DFT results

1. rock-salt barium telluride (space group Fm-3m): PET-OMAD-S (machine-learned potential) polycrystalline longitudinal sound velocity 3.114 km/s, shear sound speed (polycrystalline) 1.728 km/s, Debye temperature ΘD from the average sound velocity 165.0 K
2. CoNiCuAl3 (space group Amm2): PBEsol polycrystalline longitudinal sound velocity 6.297 km/s, shear sound speed (polycrystalline) 3.304 km/s, Debye temperature ΘD from the average sound velocity 476.8 K